First-principles data

Task: estimate the r2SCAN+rVV10 result for monoclinic CsBSe$_{2}$ (space group C2/c, No. 15).
Answer: average atomic basin volume of cesium from Bader analysis 37.7 Å³, average atomic basin volume of boron from Bader analysis 6.9 Å³ and average atomic basin volume of selenium from Bader analysis 34.8 Å³

Task: estimate the r2SCAN+U+rVV10 result for monoclinic VO(H$_{2}$PO$_{2}$)$_{2}$·H$_{2}$O (space group C2/c, No. 15).
Answer: energy above the ground-state hull 106 meV atom⁻¹ and calculated density 2.40 g/cc